Simulation summary

DFT (r2SCAN) predicts that a neutral strontium-on-potassium antisite defect (Sr_K) in cubic K2SrNiN6O12 [Fm-3] (44-atom cell) has a mean outward shift of the defect site's first shell of neighbours of -0.133 Å and a largest shift of a host atom of 0.280 Å.
DFT (PBEsol) predicts that the (100) face of monoclinic Mg2V3O8 [C2/m] (4.9 Å film) has a work function of 2.51 eV.
DFT (PBEsol) predicts that calcite-type InBO3 has an electron effective mass of 0.44 m_e.
DFT (r2SCAN) gives the (100) face of tetragonal SrScIn [P4/nmm] (7.4 Å film) a surface energy of 0.95 J/m2.
MS-PBEl predicts that a neutral silicon-on-tin antisite defect (Si_Sn) in rhombohedral SnGeSi12 [R3m] (56-atom cell, from the pure elements) (remark: doubtful: it includes the strain energy of another functional's geometry) has a formation energy of -0.91 eV.
DFT (PBEsol) gives the (110) face of cubic BaSrIn [F-43m] (14.4 Å film) a density of states within about 0.2 eV of the Fermi level of 1.410 states/eV per atom.
r²SCAN+D3(BJ)-ATM predicts that CrVO4-type PVO4 (remark: not the ground state) has a calculated widest gap near the Fermi level of 0.621 eV and a calculated gap between filled and empty levels of 0.621 eV.
DFT (r2SCAN) gives a neutral Cd vacancy (site 4 of 6) in Cd6HgS6Se [R3m] (42-atom cell, from the pure elements) a formation energy of 4.59 eV.
DFT (r2SCAN) predicts that tetragonal WRhNi6 [I4/mmm] has a density of states within about 0.2 eV of the Fermi level of 0.966 states/eV per atom, a spin polarisation near the Fermi level of -39.48 % and a largest spin moment on one atom of 0.646 μB.
MACE-MPA-0 (machine-learned potential) gives O substituting for N (site 2 of 3) in Hf5TiC3N3 [P3m1] (1 in 9) a substitution energy of -1.55 eV.
HSEsol predicts that monoclinic YSc5C2 [C2/m] has a volume of 19.9 Å³/atom.
HISS predicts that the (0001) face of hexagonal VPd3 [P6_3/mmc] (4.4 Å film) has a calculated band gap of 0.00 eV.
r²SCAN+D3(BJ) predicts that tetragonal V8N [P4_2/mnm] has a volume of 12.2 Å³/atom.
DFT (r2SCAN) predicts that a nickel atom occupying a cobalt lattice site (Ni_Co) in tetragonal SrCo2C2 [I4/mmm] (1 in 10) has a density of states within about 0.4 eV of the Fermi level of 0.284 states/eV per atom.
DFT (PBEsol) predicts that the (100) face of tetragonal MnAu2Ag [I-4m2] (8.0 Å film) has a largest spin moment on one atom of 4.238 μB.
r²SCAN+D3(BJ) gives W substituting for Ta in GaTaO4 [I41md] (1 in 8) a net spin moment of the cell of 1 μB.
SevenNet-0 (machine-learned potential) predicts that the (101) face of tetragonal Sc2Rh4Pt2B [I4/mmm] (13.8 Å film) has a surface energy of 1.36 J/m2.
MACE-MPA-0 (machine-learned potential) gives the (10-10) face of hexagonal Zr3Ir2RhAl3 [P-62m] (12.2 Å film) a surface energy of 1.92 J/m2.
DFT (r2SCAN) gives the (311) face of L12 Ni3In (5.6 Å film) (remark: doubtful) a surface energy of 1.81 J/m2.
r²SCAN+SOC predicts that the (100) face of tetragonal La2Pd2Sn [P4/mbm] (7.8 Å film) has a density of states within about 0.2 eV of the Fermi level of 0.584 states/eV per atom.
DFT (r2SCAN) predicts that an iridium atom occupying a manganese lattice site (Ir_Mn) in full-Heusler MnCo2Ge (25% Ir) has a density of states within about 0.4 eV of the Fermi level of 0.391 states/eV per atom, a spin polarisation near the Fermi level of 19.92 %, a net spin moment of the cell of 20.37 μB and a largest spin moment on one atom of 3.426 μB.
hybrid DFT (HSE06) gives the (10-10) surface of RuCoNi2 [R-3m] (6.6 Å film) a magnetic moment of 1.26 μB/atom.
DFT (PBEsol) predicts that the (010) surface of Hg3STe2 [Cmc21] (7.7 Å film) has a surface energy of 0.15 J/m2.
HSE03 predicts that Ga substituting for B in Cr2B [I4/mcm] (1 in 8) has a density of states within about 0.4 eV of the Fermi level of 0.550 states/eV per atom.
rVV10 gives a neutral Se interstitial in Hf4ZrSe6Te4 [P3m1] (45-atom cell) a density of states within about 0.4 eV of the Fermi level of 0.267 states/eV per atom.
r²SCAN+SOC predicts that Te substituting for In in InS [Pnnm] (12.5% Te) has a calculated gap between filled and empty levels of 0.000 eV.
BEEF-vdW gives a vanadium atom occupying a niobium lattice site (site 1 of 2) in tetragonal Nb5MoSn2 [P-4m2] (5% V) a density of states within about 0.4 eV of the Fermi level of 1.055 states/eV per atom.
hybrid DFT (HSE06) gives the (10-10) face of trigonal RhCo [P-3m1] (11.3 Å film) a calculated band gap of 0.00 eV.
mBEEF gives an indium atom occupying a gallium lattice site (In_Ga) in tetragonal Mg2Ir5GaB2 [P4/mbm] (1 in 4) (remark: doubtful) a density of states within about 0.4 eV of the Fermi level of 0.293 states/eV per atom.
DFT (PBEsol) gives the (110) surface of Mn2FeGe [F-43m] (4.0 Å film) a density of states within about 0.2 eV of the Fermi level of 0.816 states/eV per atom, a spin polarisation near the Fermi level of -27.82 % and a largest spin moment on one atom of 3.704 μB.
TM predicts that the neutral oxygen interstitial (O_i) in orthorhombic Mg5Zn2In [Fmmm] (32-atom cell, from the pure elements) (remark: doubtful: it includes the strain energy of another functional's geometry) has a formation energy of -4.26 eV.
DFT (PBEsol) predicts that the (111) surface of vacancy-ordered double perovskite Cs2TeCl6 [Fm-3m] (6.0 Å film) has an electron affinity of 3.29 eV.